Calculated properties

r²SCAN run on MgTi3N4 in Cmmm, (201) surface finished: surface energy per unit area = 1.40 J/m2
r²SCAN run on fluorite europous fluoride (remark: the magnetic order is undecided) finished: net magnetization = 2.33 Bohr magnetons per atom
r²SCAN+rVV10 run on Ca3(BO3)P in P63/mmc, hexagonal finished: r2SCAN Boltzmann-transport lattice thermal conductivity κl along the best-conducting direction at 300 K = 4.14 W/(m K)
Boltzmann equation in r²SCAN run on CdBeSe2 in I-42d, tetragonal, temperature: 300 finished: average κL at 300 K (BTE, r2SCAN) = 7.18 W/(m K), lowest directional κL at 300 K (r2SCAN, phonon BTE) = 6.27 W/(m K), ratio of largest to smallest principal lattice thermal conductivity at 300 K from the phonon Boltzmann equation at the r²SCAN level = 1.22, mean fractional phonon linewidth ⟨Γ/ω⟩ at T = 300 K from r²SCAN = 0.9 %